First-principles data

compound	case	method	remark	reaction energy (from the separated reactants to the adsorbed products) [eV]
bare (110) face of molybdenum	reaction Mo(C6H6)2 → C12H11Mo* + H* (by C-H scission) at a full inhibitor layer of acetic acid (bound by AcOH → C2H3O* + O* + ½ H2; 3.9 per nm²), less one molecule per cell,, 1.54 nm² cell	r2SCAN+rVV10	not checked against measurements; a spectator ligand has slipped on or left its metal; a structure isn't fully relaxed; the inhibitors move aside, over an unknown barrier	-1.73